Simulation summary

With DFT (r2SCAN), we obtain for monoclinic Ta2IrPd6 (C2/m, monoclinic) a mean ε2 over 800–2500 nm (interband only, no Drude term) of 46.

With DFT (r2SCAN), we obtain for HfZr2N (Cmc21) an intraband plasma frequency of 2.54 eV, a Fermi-surface rms average of vF of 2.71 ×10⁵ m/s, a figure of merit ρ0λ of 22.6 ×10⁻¹⁶ Ω m², a lowest plasma frequency ωp of 1.60 eV, a largest intraband plasma frequency of 3.25 eV and a resistivity × MFP along the best axis of 16.3 ×10⁻¹⁶ Ω m².

With DFT (r2SCAN), we obtain for monoclinic CaYCuS3 (P21/m, monoclinic) a principal component of the electric field gradient at the calcium site of 0.92 ×10²¹ V/m², a quadrupole asymmetry parameter for calcium of 0.92, a Ca quadrupolar coupling magnitude of 0.908 MHz, a highest-frequency Ca NQR line of 0.177 MHz, a principal component of the electric field gradient at the yttrium site of -1.30 ×10²¹ V/m² and a quadrupole asymmetry parameter for yttrium of 0.33.

Calculations on monoclinic LiCuRhF6 (C2/c, monoclinic) with r²SCAN+U yield a shortest Cu–F distance of 1.92 Å, a shortest Li–F distance of 1.95 Å and a shortest Rh–F distance of 1.96 Å.

With DFT (r2SCAN), we obtain for orthorhombic VMo5 (Cmmm, orthorhombic) an interband ε2 at 0.5 eV of 38, an interband ε2 at 0.75 eV of 24, an interband ε2 at 1 eV of 31, an interband ε2 at 1.25 eV of 35, an interband ε2 at 1.5 eV of 36 and an interband ε2 at 2 eV of 28.

With DFT (r2SCAN), we obtain for tetragonal La2PdPt3As4 (P-4m2, tetragonal) a real part of the dielectric constant at a wavelength of 633 nm of 4.2 and an imaginary dielectric function ε2(633 nm) of 13.

With DFT (r2SCAN), we obtain for orthorhombic Sr2Rh4PtB4 (Fmmm, orthorhombic) (remark: metallic, and in good metals electrons carry most of the heat) a B/G of 1.88, a longitudinal elastic wave velocity (vl) of 5.75 km/s, a shear wave velocity of 3.21 km/s, an average speed of sound of 3.57 km/s, a θD of 437 K and a κL,min of 1.1 W m⁻¹ K⁻¹.

Calculations on tetragonal Zr4GaGe7 (I-4m2, tetragonal) with DFT (r2SCAN) yield a N(EF) of 0.23 per eV per atom.